Calculated properties

Ta solute at a Σ27 [1-10](115) symmetric tilt GB in FCC Cu, solute coverage of one atom per 1.00 nm² | RPBE (remark: the same calculation in r2SCAN missed its lab check) | E_seg at the most favorable segregation site, relative to a substitutional site in bulk Cu (negative if bound) -0.42 eV
fluorine at the coincidence-lattice interface of copper (111) with the nitrogen-terminated (0001) face of WC-type TaN, Cu-site substitutional solute 1.4 Å off the interface plane, 1 solute per 0.66 nm², 4:3 surface-cell ratio, 30° in-plane rotation, TaN under -0.6% and -0.6% strain | r2SCAN (remark: not checked against measurements; an idealized interface, with no sites tried inside the TaN) | dopant or impurity segregation energy, bulk Cu substitutional site as zero (negative if trapped) -0.66 eV
Sn at the Cu(111)/W(110) coincidence interface, 1 solute per 1.11 nm², 10:8 surface unit cell match, twist angle 5.3°, W strain -0.3% and -2.3% | PBEsol (remark: not checked against measurements; an idealized interface, with no sites tried inside the W) | E_seg at the most favorable segregation site, relative to a substitutional site in bulk Cu (negative if bound) -0.18 eV
Pb at the coincidence interface of Cu(111) with N-terminated TiN(111), one solute atom per 0.66 nm², matched at 4:3 surface cells, rotated by 30°, TiN strained by -2.4% and -2.4% | PBEsol (remark: not checked against measurements; an idealized interface, with no sites tried inside the TiN) | E_seg at the most favorable segregation site, relative to a substitutional site in bulk Cu (negative if bound) 0.05 eV
Li at the Cu(111)/Ru(0001) coincidence interface, on the most compressed Cu site, 1 solute/0.72 nm², 13:12 surface cells, twisted by 16.1°, Ru strained by -2.7% and -2.7% in plane | r2SCAN (remark: not checked against measurements; an idealized interface, with no sites tried inside the Ru) | dopant or impurity segregation energy, bulk Cu substitutional site as zero (negative if trapped) 0.00 eV